First-principles data

formula & space group & case & theory & remark & result \\
\hline
Ru(0001) with adsorbed BOC(CF3)(CHC(CF3)(O)) & - & - & r²SCAN+rVV10//rev-vdW-DF2 & the same calculation in rev-vdW-DF2 missed its lab check & formation energy relative to BH3(g), H2O(g), CH4(g), HF(g) and H2(g) 6.20 eV \\
MoF5 on the (111) surface of molybdenum & - & - & r²SCAN+rVV10//rev-vdW-DF2 & the same calculation in rev-vdW-DF2 missed its lab check; some starts fell apart, so it may be short-lived & adsorption energy (negative values indicate binding) -5.63 eV; ΔEf (vs. Mo(s), HF(g), H2(g)) -6.48 eV \\
gaseous IrCp(CO)2 & - & - & PBE0-D3(BJ) & - & shortest Ir-C coordination bond length, central Ir to ligand C 1.841 Å; maximum Ir-C bond length (center to ligand) 2.287 Å; q(Ir) from IAO population analysis, central atom 0.62 e; q(Ir) from Bader analysis, central atom 0.54 e \\
α-quartz SiO2 & P3_221 & Sc incorporated on the Si sublattice, charge +1, spin 1, about C1 symmetry, nucleus: O with 1 Si at 1.60 Å and 1 Sc at 1.90 Å, 2.75 Å from the atom with the most spin & DFT-HSE06 & a lower, rearranged state exists & isotropic part of the ¹⁷O hyperfine tensor -10.2 MHz; ¹⁷O axial hyperfine parameter b with A∥ = a + 2b -2.76 MHz; ¹⁷O quadrupolar coupling constant CQ -2.35 MHz; quadrupolar asymmetry parameter ηQ 0.23; integrated spin magnetization in the atom's Voronoi volume 0.035 electrons; net s-electron spin within the atom's projector augmented-wave sphere 0.003 electrons \\